Simulation summary

Formula	Space group	System	Theory	Remark	Isotropic part of the ⁷⁵As hyperfine interaction [MHz]	Axial hyperfine interaction parameter b for ⁷⁵As (where A∥ = a + 2b) [MHz]
zinc-blende GaAs	F-43m	Ga on As's site, charge -1, spin 1/2, about C3v symmetry, nucleus: As with 4 Ga at 2.45 to 2.46 Å, 8.09 Å from the atom with the most spin, mean of 3 alike	HSE	the isotropic part lacks core polarization; in a test radical the isotropic part was over 25% off the all-electron value	13.3	5.76